Simulation summary

CoRhF6 (R-3) | HSE | energy of formation: -2.00 eV/atom
SiGe3N4 (Pm) | r²SCAN | mean electron mass: 0.44 m_e
ordered CuInS0.5Te1.5 (C2) | GGA-PBEsol | volume: 27.1 Å³/atom
Ag2ZnSiS4 (I-4), -0.8% uniaxial strain along [110] | r²SCAN | calculated band gap: 2.13 eV; vs expt.: unstrained Ag2ZnSiS4 (monoclinic, Pc): band gap 3.28 eV (direct)